formula; symmetry; case; functional; remark; result
Pt4As7N; R3; -; PET-OMAD-S (machine-learned potential); -; "shear modulus (VRH average) 70.45 GPa; Young's modulus E in the Hill approximation 181.5 GPa; largest normal-mode wavenumber at the simulation cell's Brillouin-zone center 495.4 1/cm; mixing energy relative to PtN2 and PtAs2 in the Pa-3 structure 152.2 meV/atom; Poisson's ratio from the Hill-averaged bulk and shear moduli 0.288; longitudinal wave velocity of the polycrystalline aggregate 4.685 km s⁻¹"
MnGa2O4; C2/m; (010) surface, 4.5 Å film; HSE06; not the ground state; maximum spin magnetic moment on a single atom 4.445 μ_B